Crystal & System & Functional & Remark & Lower limit of log_10[R$_{uptake}$(Mo(110))/R$_{uptake}$(Si$_3$N$_4$)] at 250 °C & Lower limit of log_10[R$_{uptake}$(Mo(110))/R$_{uptake}$(Si$_3$N$_4$)] at 550 °C & Upper end of the range of log10(rate on Mo(110) / rate on Si$_3$N$_4$) for uptake at 250 °C & Upper end of the range of log10(rate on Mo(110) / rate on Si$_3$N$_4$) for uptake at 550 °C \\
\hline
clean Mo(110) vs. a-Si$_3$N$_4$ bearing 4.3 NH$_2$/nm² and 4.3 NH/nm² & initial uptake of MoCl5 after the inhibitor pinacolborane (100 Pa; a full layer wherever it stays), precursor partial pressure 10 Pa & transition-state theory on rev-vdW-DF2//r2SCAN+rVV10 (no better than guessing on published processes) & this method missed its lab check on sticking probabilities; first steps on ideal surfaces, not a film's selectivity; one patch of a glass that a learned potential made; the limits are for a further step that takes 1 s or no time; the slab has a lower form; this approach missed its lab check on selectivity; uptake on Mo(110) is rough; uptake on Si3N4 is rough & 1.8 & -1.5 & 7.4 & 1.2 \\